First-principles data

| Crystal | Space group | System | measured | Functional | Remark | Formation enthalpy [eV/atom] |
|---|---|---|---|---|---|---|
| intermetallic AgCu5Al2 | Amm2, No. 38 | - | - | LAK | doubtful: it includes the strain energy of another functional's geometry | -0.07 |
| K2Sb2HfS6 | P-3, No. 147 | - | - | PBE | doubtful: it includes the strain energy of another functional's geometry | -0.97 |
| 15R-zinc sulfide | - | relaxed from R3m polymorph 2 | ZnS (phase not stated): formation enthalpy = -48.5 kcal/mol, or -1.05 eV/atom (298 K) | PBEsol | - | -0.81 |
| Al3BN4 | P3m1, No. 156 | - | - | PBE | - | -1.15 |
| ZnGa2S2Se2 | Cmm2, No. 35 | - | - | PBE | - | -0.70 |
| In2GeSiO7 | C2/m, No. 12 | ordered, space group C2/m, 100% unlike pairs | - | MACE-MPA-0 (machine-learned potential) | - | -2.10 |
| intermetallic RuRhAl2 | Pm, No. 6 | - | - | PBEsol | - | -0.90 |
| platinum lead silicide Pt6PbSi2 | P-6, No. 174 | - | - | SCAN | doubtful: it includes the strain energy of another functional's geometry | -0.45 |
| Sc4GaN5 | R-3m | - | - | MACE-MPA-0+D3(BJ) (machine-learned potential) | - | -1.74 |
| GaPb | R-3m | - | - | r2SCAN | doubtful: it includes the strain energy of another functional's geometry | 0.19 |
| SbNbS4 | Cmmm, No. 65 | - | - | PBE | - | -0.42 |
| L12 Pt3Zn | - | - | - | rev-vdW-DF2 | - | -0.31 |
| Bi2TaPO8 | Cm, No. 8 | - | - | PBE | - | -1.82 |
| L12 PtNi3 | - | - | - | WC | - | -0.06 |
| NaLiTaNbO6 | R3, No. 146 | - | - | MACE-MPA-0+D3(BJ) (machine-learned potential) | - | -2.75 |
| antiperovskite Co3ZnN | - | - | - | MACE-MPA-0 (machine-learned potential) | - | -0.10 |
| In2NP | P3m1 | - | - | LDA | - | -0.10 |
| intermetallic CuIn4 | I4/mmm, No. 139 | - | - | SevenNet-l3i5 (machine-learned potential) | - | 0.04 |
| Pt3PdGeSi3 | Pm | - | - | revPBE | - | -0.56 |
| Cd3BiNAs2 | P-6m2, No. 187 | - | - | LDA | - | 0.29 |
| Sn2TaSe3Te3 | P3m1 | - | - | PBE+D3(BJ) | - | -0.28 |
| intermetallic La7Ni3 | P6_3mc, No. 186 | - | - | AM05 | doubtful: it includes the strain energy of another functional's geometry | -0.11 |
| HgZnC2O6 | R-3, No. 148 | - | - | MACE-MPA-0 (machine-learned potential) | - | -1.34 |
| aluminum nitride | F-43m, No. 216 | - | AlN (P63mc): formation enthalpy = -76.1 kcal/mol (298 K, dissociation pressure) | PBEsol | - | -1.50 |